DFT results

| Crystal | System | Theory | Remark | Result |
|---|---|---|---|---|
| amorphous 5:1:3 indium-gallium-zinc oxide | O atom (bonded to 2 In and 1 Ga; 3.02 Å from the defect) at an O vacancy (charge 0; the missing O was bonded to 3 In and 1 Ga; nearest metals In at 2.0 Å, In at 2.1 Å, In at 2.3 Å, Ga at 2.6 Å and In at 3.5 Å) | HSE06 on r2SCAN geometries | such values missed their lab check; a learned potential made the glass; it may ionize in a larger cell | ¹⁷O quadrupolar coupling constant C_Q -3.64 MHz |
| bare TiN(100) | reaction HfCp2Me2 → Hf(C5H5)Me2* + C5H5* (HfCp2Me2 = bis(cyclopentadienyl)dimethylhafnium), 1.16 nm² cell, gas at 10 Pa | transition-state theory on optB88-vdW//r2SCAN+rVV10 | r2SCAN+rVV10 missed its lab check on sticking probabilities | Arrhenius activation energy at 250 °C, relative to the adsorbed state 1.24 eV; log10 of the surface reaction rate constant relative to the adsorbed state, k in s⁻¹, T = 250 °C 0.3; log10(k_−1/s⁻¹) for the reverse step at 250 °C -0.2; log10 of the forward rate per site in s⁻¹ at 250 °C, ignoring the reverse reaction -5.2 |